Relaxed structures from a DFT study of Se on As's site at the Ga core of the 30° Shockley partial in GaAs (F-43m)

They can include metastable forms and reference structures, such as a clean host or a free molecule. Learned potentials proposed many of the starting structures, and made any amorphous part.

The defect in the dipole's cell (As287Ga288Se, charge +1), relaxed in r2SCAN:
576
Lattice="21.4436 -19.6645 0.9696 20.3312 19.6645 -0.8532 0 0 16.0337" pbc="T T T"
As 12.494 9.405 -0.361
Ga 28.721 10.224 -0.286
As 17.195 6.133 -0.185
As 24.149 6.123 -0.153
Ga 19.515 6.94 -0.153
Ga 26.454 6.937 -0.205
As 19.489 9.394 -0.165
As 26.425 9.388 -0.209
Ga 14.829 10.21 -0.235
Ga 21.805 10.206 -0.159
As 14.857 12.675 -0.209
Ga 24.116 13.477 -0.151
As 21.911 2.851 -0.072
Ga 17.26 3.681 -0.119
Ga 24.214 3.671 -0.099
As 21.806 12.661 -0.123
Ga 17.192 13.479 -0.134
As 24.139 15.931 -0.076
Ga 22.024 0.4 0.045
As 17.259 15.937 -0.047
Ga 19.591 16.777 -0.02
As 12.97 -0.458 0.142
Ga 15.215 0.413 0.053
Ga 26.858 -2.857 0.236
Ga 12.988 -2.919 0.288
As 29.293 -6.936 0.401
As 31.622 -3.584 0.393
Ga 10.73 -6.306 0.471
Ga 31.623 -6.08 0.494
As 10.758 -3.897 0.477
As 8.392 -7.008 0.596
Ga 6.102 -2.901 0.72
Ga 33.989 -2.924 0.838
As 6.141 -0.427 0.86
Ga 3.905 0.444 0.967
As 41.23 -0.423 1.102
Ga 38.952 0.43 1.163
As 4.222 2.886 1.204
Se 34.193 -0.369 1.287
Ga 6.584 3.687 1.268
As 6.638 6.144 1.37
Ga 34.485 3.756 1.505
As 34.528 6.193 1.535
Ga 8.983 6.927 1.557
Ga 11.328 10.247 1.617
As 11.427 2.808 1.682
As 32.193 2.997 1.667
As 13.689 6.13 1.72
Ga 29.904 6.997 1.672
As 29.891 9.435 1.695
As 9.583 -0.623 1.764
Ga 13.743 3.673 1.797
As 27.62 6.136 1.791
Ga 16.017 6.944 1.804
As 16.001 9.402 1.783
As 22.961 9.389 1.842
Ga 18.327 10.21 1.837
Ga 25.27 10.201 1.804
As 25.263 12.652 1.835
As 30.045 -0.419 1.944
As 18.432 2.857 1.909
As 25.379 2.856 1.91
Ga 20.743 3.671 1.919
Ga 27.673 3.682 1.851
As 20.678 6.123 1.86
Ga 22.99 6.936 1.852
As 18.342 12.667 1.874
Ga 20.662 13.486 1.892
As 23.218 -0.42 2.047
Ga 25.516 0.405 2.008
As 20.713 15.942 1.977
Ga 23.03 16.774 1.958
As 16.277 -0.416 2.113
Ga 11.766 0.394 2.075
Ga 18.575 0.408 2.069
As 18.736 -16.778 2.21
Ga 21.053 -15.95 2.176
As 21.043 -3.685 2.19
Ga 16.409 -2.868 2.217
Ga 23.354 -2.87 2.192
As 21.11 -13.498 2.252
Ga 16.502 -12.666 2.312
Ga 23.431 -12.681 2.262
As 16.503 -10.218 2.335
As 23.452 -10.225 2.29
Ga 18.813 -9.404 2.291
Ga 25.776 -9.414 2.333
As 18.79 -6.952 2.274
As 25.768 -6.957 2.307
Ga 21.102 -6.137 2.257
As 14.117 -3.705 2.307
As 28.05 -3.68 2.285
Ga 30.369 -2.83 2.339
Ga 14.156 -6.158 2.352
Ga 28.093 -6.138 2.379
Ga 9.557 -3.011 2.408
As 30.449 -10.259 2.484
Ga 11.875 -9.441 2.467
As 11.862 -6.999 2.496
As 32.791 -6.937 2.536
Ga 32.105 0.705 2.478
Ga 7.234 -6.202 2.615
Ga 35.131 -6.157 2.75
As 7.251 -3.757 2.67
Ga 7.495 0.414 2.746
As 35.191 -3.682 2.847
Ga 37.554 -2.893 2.93
As 2.835 -0.425 2.976
Ga 0.555 0.425 3.038
As 37.787 -0.436 3.135
Ga 35.549 0.433 3.349
As 7.797 2.827 3.26
As 35.617 2.896 3.47
Ga 10.171 3.585 3.609
As 10.164 6.071 3.594
Ga 33.378 6.991 3.563
As 12.494 9.405 3.649
Ga 31.078 3.85 3.691
As 31.05 6.261 3.679
Ga 12.493 6.929 3.699
Ga 28.735 10.223 3.719
As 14.926 2.853 3.845
As 28.839 2.861 3.841
As 17.189 6.126 3.824
Ga 26.461 6.949 3.8
As 19.489 9.393 3.843
As 26.431 9.399 3.797
Ga 14.824 10.22 3.772
Ga 21.807 10.209 3.85
As 14.845 12.688 3.801
As 21.916 2.854 3.933
Ga 17.252 3.671 3.893
Ga 24.216 3.672 3.908
As 24.157 6.125 3.853
Ga 19.511 6.938 3.857
As 21.817 12.666 3.883
Ga 17.18 13.487 3.878
Ga 24.131 13.486 3.856
As 24.182 15.945 3.93
Ga 22.059 0.404 4.042
Ga 28.909 0.382 3.976
As 17.233 15.945 3.971
Ga 19.565 16.775 3.992
As 19.766 -0.417 4.063
As 26.627 -0.423 4.054
Ga 15.057 0.409 4.087
As 22.188 -16.78 4.175
Ga 24.518 -15.95 4.185
Ga 17.596 -15.949 4.235
As 17.578 -3.69 4.218
As 24.531 -3.692 4.22
Ga 19.879 -2.868 4.185
As 12.733 -0.437 4.198
As 17.643 -13.495 4.301
As 24.586 -13.496 4.269
Ga 19.956 -12.677 4.265
Ga 26.919 -12.685 4.333
As 19.967 -10.223 4.293
Ga 22.285 -9.408 4.29
As 15.328 -6.964 4.341
As 22.267 -6.955 4.271
Ga 17.632 -6.141 4.28
Ga 24.587 -6.145 4.296
Ga 12.941 -2.886 4.3
Ga 26.846 -2.867 4.255
As 13.05 -10.24 4.438
As 26.951 -10.224 4.352
Ga 15.35 -9.411 4.352
As 29.296 -6.936 4.41
As 31.653 -3.592 4.409
Ga 29.284 -9.411 4.461
Ga 10.671 -6.143 4.488
Ga 31.625 -6.079 4.505
As 10.638 -3.664 4.5
As 8.384 -6.994 4.604
Ga 6.171 -2.903 4.722
As 6.416 -0.439 4.817
Ga 34.025 -2.86 4.86
Ga 4.092 0.417 4.939
Ga 32.25 0.657 4.947
As 41.15 -0.423 5.125
Ga 38.867 0.423 5.206
As 4.25 2.874 5.203
As 34.368 -0.441 5.296
Ga 6.599 3.676 5.261
As 6.648 6.138 5.366
Ga 34.505 3.77 5.508
As 34.535 6.205 5.55
As 32.223 2.993 5.65
Ga 8.988 6.927 5.559
Ga 11.327 10.251 5.625
As 11.385 2.785 5.714
As 13.677 6.113 5.733
Ga 29.899 7.005 5.712
As 29.889 9.441 5.714
Ga 13.723 3.649 5.814
Ga 27.666 3.685 5.83
As 27.615 6.139 5.798
Ga 16.008 6.936 5.811
As 15.996 9.397 5.786
As 22.959 9.387 5.849
Ga 18.324 10.207 5.842
Ga 25.268 10.197 5.813
As 25.257 12.646 5.849
As 18.437 2.857 5.915
As 25.373 2.856 5.918
Ga 20.747 3.671 5.926
As 20.68 6.123 5.867
Ga 22.992 6.935 5.857
As 18.342 12.665 5.875
Ga 20.663 13.486 5.894
Ga 23.034 16.781 5.95
As 30.226 -0.359 5.953
Ga 18.593 0.408 6.04
Ga 25.481 0.404 6.046
As 20.717 15.943 5.972
As 16.302 -0.421 6.06
As 23.193 -0.422 6.073
As 18.719 -16.782 6.225
Ga 21.038 -15.95 6.189
As 21.04 -3.686 6.205
Ga 16.411 -2.873 6.21
Ga 23.35 -2.872 6.204
As 21.104 -13.497 6.262
Ga 16.507 -12.659 6.323
Ga 23.425 -12.674 6.272
As 16.505 -10.213 6.349
As 23.451 -10.219 6.298
Ga 18.815 -9.401 6.303
Ga 25.778 -9.407 6.344
As 18.789 -6.95 6.288
As 25.775 -6.948 6.315
Ga 14.162 -6.162 6.346
Ga 21.1 -6.138 6.27
As 14.12 -3.71 6.285
As 28.072 -3.661 6.291
Ga 30.395 -2.793 6.33
Ga 11.626 0.383 6.272
Ga 11.876 -9.444 6.442
As 11.866 -7.004 6.437
Ga 28.102 -6.124 6.387
As 30.45 -10.261 6.49
As 32.788 -6.936 6.548
Ga 7.228 -6.215 6.633
Ga 9.524 -3.01 6.625
As 7.226 -3.775 6.715
Ga 35.127 -6.152 6.775
As 35.175 -3.69 6.878
As 2.868 -0.416 6.913
Ga 7.351 0.434 6.947
Ga 37.527 -2.878 6.956
Ga 0.58 0.424 6.992
As 37.709 -0.418 7.203
As 9.517 -0.616 7.255
As 7.759 2.853 7.289
Ga 35.424 0.454 7.355
As 35.604 2.908 7.49
Ga 10.149 3.602 7.631
As 10.155 6.082 7.606
Ga 33.369 7.002 7.574
Ga 31.075 3.739 7.689
As 31.068 6.187 7.681
Ga 12.488 6.931 7.708
As 12.494 9.405 7.656
Ga 28.722 10.224 7.73
As 28.808 2.887 7.842
As 17.194 6.134 7.831
Ga 26.454 6.937 7.811
As 26.425 9.388 7.807
Ga 14.828 10.213 7.781
As 14.855 12.675 7.808
Ga 28.99 0.445 7.921
As 14.948 2.852 7.851
As 21.911 2.851 7.943
Ga 17.26 3.682 7.897
Ga 24.215 3.671 7.918
As 24.149 6.123 7.864
Ga 19.515 6.941 7.864
As 19.488 9.395 7.85
Ga 21.805 10.207 7.857
As 21.805 12.662 7.892
Ga 17.187 13.486 7.882
Ga 24.115 13.477 7.865
As 24.138 15.931 7.94
As 26.695 -0.41 8.034
As 17.252 15.943 7.967
Ga 19.584 16.779 7.995
As 19.723 -0.415 8.081
Ga 15.215 0.413 8.069
Ga 22.024 0.4 8.06
As 22.194 -16.782 8.173
Ga 24.524 -15.954 8.183
As 17.561 -3.685 8.228
As 24.539 -3.685 8.226
Ga 19.866 -2.866 8.195
As 12.97 -0.458 8.159
Ga 17.583 -15.949 8.251
As 17.641 -13.495 8.313
As 24.589 -13.499 8.269
Ga 19.953 -12.677 8.277
Ga 26.924 -12.696 8.334
As 19.971 -10.223 8.302
Ga 22.287 -9.407 8.3
As 22.272 -6.953 8.28
Ga 17.62 -6.138 8.29
Ga 24.592 -6.139 8.303
Ga 12.988 -2.919 8.305
Ga 26.856 -2.858 8.255
As 13.028 -10.216 8.449
As 26.951 -10.231 8.358
Ga 15.338 -9.408 8.362
As 15.313 -6.958 8.353
As 29.293 -6.939 8.419
As 31.641 -3.589 8.415
Ga 29.283 -9.414 8.468
Ga 10.73 -6.307 8.487
Ga 31.62 -6.073 8.513
As 10.758 -3.898 8.493
As 8.392 -7.008 8.612
Ga 6.101 -2.902 8.736
Ga 33.996 -2.809 8.876
As 6.14 -0.427 8.875
Ga 3.903 0.444 8.982
As 41.224 -0.422 9.116
Ga 38.938 0.417 9.179
As 4.221 2.885 9.221
As 34.16 -0.366 9.303
Ga 6.583 3.687 9.284
As 6.637 6.144 9.386
Ga 34.485 3.755 9.529
As 34.527 6.194 9.556
Ga 8.982 6.928 9.574
Ga 11.327 10.25 9.633
As 11.427 2.808 9.699
As 32.188 2.998 9.696
As 13.689 6.13 9.737
Ga 29.904 7.001 9.692
As 29.89 9.438 9.712
As 9.582 -0.623 9.781
Ga 13.743 3.673 9.814
As 27.619 6.137 9.807
Ga 16.017 6.944 9.821
As 16 9.402 9.799
Ga 25.27 10.201 9.82
As 18.432 2.857 9.926
As 25.378 2.856 9.927
Ga 20.744 3.671 9.935
Ga 27.672 3.682 9.868
As 20.678 6.124 9.877
Ga 22.99 6.936 9.868
As 22.96 9.389 9.858
Ga 18.326 10.211 9.852
As 18.341 12.668 9.887
As 25.263 12.652 9.851
Ga 20.661 13.486 9.908
As 30.04 -0.407 9.972
Ga 25.513 0.405 10.025
As 20.712 15.942 9.99
Ga 23.029 16.774 9.973
As 16.278 -0.415 10.13
As 23.216 -0.42 10.064
Ga 11.766 0.394 10.092
Ga 18.575 0.409 10.085
As 18.732 -16.785 10.227
Ga 21.045 -15.953 10.193
As 21.042 -3.685 10.207
Ga 16.41 -2.868 10.234
Ga 23.353 -2.87 10.209
As 21.108 -13.5 10.269
Ga 16.499 -12.664 10.331
Ga 23.429 -12.682 10.279
As 23.45 -10.227 10.307
Ga 18.813 -9.403 10.308
Ga 25.775 -9.415 10.35
As 18.79 -6.952 10.291
As 25.767 -6.958 10.324
Ga 21.102 -6.137 10.275
As 14.117 -3.704 10.324
As 28.049 -3.68 10.302
Ga 30.365 -2.82 10.335
As 16.503 -10.216 10.353
Ga 14.157 -6.157 10.37
Ga 28.091 -6.137 10.394
Ga 9.557 -3.012 10.425
Ga 32.165 0.658 10.392
As 30.449 -10.26 10.501
Ga 11.876 -9.439 10.487
As 11.862 -6.998 10.514
As 32.792 -6.937 10.551
Ga 7.234 -6.202 10.632
As 7.251 -3.758 10.686
Ga 35.133 -6.155 10.769
Ga 7.494 0.413 10.762
As 35.193 -3.694 10.853
Ga 37.549 -2.89 10.95
As 2.835 -0.425 10.992
Ga 0.554 0.423 11.05
As 37.789 -0.436 11.163
Ga 35.51 0.373 11.265
As 7.797 2.827 11.277
As 35.618 2.859 11.48
Ga 10.171 3.585 11.626
As 10.164 6.071 11.611
Ga 33.377 6.991 11.581
Ga 31.076 3.853 11.706
As 31.048 6.265 11.698
Ga 12.492 6.928 11.716
As 12.494 9.404 11.665
Ga 28.735 10.224 11.737
As 17.189 6.126 11.841
Ga 26.461 6.949 11.817
As 26.431 9.4 11.814
Ga 14.826 10.215 11.791
As 14.849 12.681 11.816
As 14.927 2.853 11.861
As 21.915 2.854 11.95
As 28.837 2.864 11.858
Ga 17.253 3.671 11.91
Ga 24.215 3.672 11.925
As 24.157 6.125 11.87
Ga 19.511 6.938 11.874
As 19.49 9.393 11.859
Ga 21.807 10.209 11.866
As 21.817 12.666 11.9
Ga 17.183 13.482 11.895
Ga 24.131 13.486 11.873
As 24.182 15.945 11.946
Ga 28.902 0.386 11.991
As 17.241 15.939 11.982
Ga 19.57 16.774 12.009
As 19.766 -0.417 12.08
As 26.622 -0.422 12.072
Ga 15.057 0.409 12.104
Ga 22.059 0.404 12.059
As 22.186 -16.781 12.19
Ga 17.58 -15.957 12.248
Ga 24.516 -15.951 12.202
As 17.578 -3.69 12.235
As 24.529 -3.692 12.237
Ga 19.879 -2.868 12.202
As 12.733 -0.437 12.215
As 17.641 -13.501 12.316
As 24.585 -13.497 12.286
Ga 19.953 -12.68 12.281
Ga 26.918 -12.685 12.349
As 19.967 -10.225 12.309
Ga 22.283 -9.409 12.307
As 22.266 -6.956 12.288
Ga 17.632 -6.141 12.297
Ga 24.586 -6.145 12.312
Ga 12.941 -2.885 12.317
Ga 26.843 -2.865 12.268
As 26.951 -10.224 12.368
Ga 15.35 -9.41 12.369
As 15.329 -6.963 12.358
As 29.296 -6.935 12.425
As 31.655 -3.588 12.413
As 13.05 -10.24 12.457
Ga 29.284 -9.41 12.477
Ga 10.671 -6.142 12.505
Ga 31.625 -6.073 12.515
As 10.637 -3.663 12.517
As 8.384 -6.993 12.621
Ga 6.171 -2.903 12.738
As 6.416 -0.439 12.834
Ga 34.031 -2.856 12.854
Ga 32.239 0.661 12.876
Ga 4.092 0.418 12.955
As 41.161 -0.425 13.144
Ga 38.881 0.421 13.205
As 4.251 2.874 13.219
As 34.356 -0.437 13.292
Ga 6.599 3.677 13.278
As 6.648 6.138 13.383
Ga 34.505 3.755 13.498
As 34.537 6.193 13.564
Ga 8.988 6.928 13.575
Ga 11.328 10.25 13.641
As 11.385 2.784 13.731
As 32.224 2.98 13.654
Ga 29.899 7.006 13.728
As 29.889 9.442 13.733
Ga 13.723 3.648 13.831
Ga 27.663 3.687 13.843
As 13.677 6.112 13.75
As 27.614 6.14 13.816
Ga 16.009 6.934 13.829
As 15.997 9.394 13.805
Ga 25.268 10.197 13.83
As 18.437 2.857 13.932
As 25.371 2.856 13.936
Ga 20.747 3.671 13.943
As 20.68 6.123 13.884
Ga 22.992 6.935 13.874
As 22.959 9.387 13.866
Ga 18.325 10.204 13.86
As 25.257 12.646 13.866
As 18.345 12.662 13.893
Ga 20.666 13.484 13.912
As 30.234 -0.346 13.96
As 20.72 15.942 13.989
Ga 23.037 16.781 13.967
As 16.302 -0.422 14.077
As 23.192 -0.423 14.092
Ga 18.593 0.408 14.058
Ga 25.479 0.404 14.063
As 18.719 -16.784 14.236
Ga 21.038 -15.951 14.204
As 21.04 -3.687 14.222
Ga 16.411 -2.873 14.227
Ga 23.35 -2.872 14.221
As 21.104 -13.498 14.278
Ga 16.506 -12.662 14.335
Ga 23.425 -12.675 14.289
As 23.452 -10.22 14.315
Ga 18.814 -9.403 14.319
As 18.788 -6.952 14.305
As 25.776 -6.948 14.332
Ga 21.1 -6.139 14.287
As 14.12 -3.71 14.302
As 28.071 -3.661 14.305
Ga 30.387 -2.777 14.317
Ga 11.626 0.383 14.289
As 16.505 -10.215 14.365
Ga 25.778 -9.407 14.36
Ga 14.162 -6.162 14.363
Ga 28.103 -6.123 14.4
As 30.451 -10.26 14.506
Ga 11.875 -9.443 14.459
As 11.865 -7.003 14.454
As 32.789 -6.934 14.56
Ga 9.524 -3.01 14.642
Ga 7.228 -6.214 14.651
As 7.226 -3.774 14.732
Ga 35.131 -6.164 14.788
As 35.192 -3.693 14.869
As 2.873 -0.417 14.932
Ga 37.548 -2.893 14.97
Ga 0.586 0.425 15.009
Ga 7.352 0.434 14.964
As 37.745 -0.434 15.22
As 9.517 -0.616 15.272
Ga 35.486 0.459 15.267
As 7.759 2.853 15.305
As 35.599 2.901 15.502
Ga 10.149 3.602 15.648
As 10.155 6.082 15.622
Ga 33.37 6.997 15.583
Ga 31.074 3.731 15.684
As 31.069 6.181 15.697
Ga 12.489 6.93 15.724
Ga 28.992 0.447 15.921
As 14.948 2.851 15.868
As 28.807 2.888 15.857
As 19.723 -0.416 16.098
As 26.699 -0.41 16.051
As 22.196 -16.781 16.189
Ga 24.527 -15.953 16.199
As 17.561 -3.686 16.245
As 24.541 -3.684 16.243
Ga 19.865 -2.867 16.212
Ga 17.588 -15.955 16.262
As 17.639 -13.5 16.327
As 24.59 -13.498 16.285
Ga 19.953 -12.68 16.292
As 19.97 -10.225 16.318
Ga 22.287 -9.408 16.317
As 22.272 -6.953 16.296
Ga 17.62 -6.139 16.307
Ga 24.592 -6.139 16.319
Ga 26.925 -12.695 16.351
As 26.953 -10.23 16.375
Ga 15.338 -9.41 16.378
As 15.313 -6.959 16.369
As 13.029 -10.22 16.464
Ga 29.286 -9.414 16.484
